First-principles data

compound; system; method; remark; thermodynamic transition level ε(+1/0) relative to the valence band maximum of amorphous InGaZnO4 [eV]
Mg_Ga substitutional defect near the amorphous SiO2–amorphous InGaZnO4 interface, model 2; d_int = 3.9 Å (in a-InGaZnO4, from interface #1); HISS; "one site in one model; a metastable level in HSE06; involves a charge at which the stack's own anions bond to each other; the same calculation in HSE06 missed its lab check"; 2.22